Calculated properties

Formula & Symmetry & Functional & Remark & Highest zone-center phonon [cm⁻¹] \\
\hline
cobalt iridium silicide Co$_3$Ir$_2$Si$_{10}$ & R-3m & PET-OMat-S (machine-learned potential) & without LO-TO splitting & 357 \\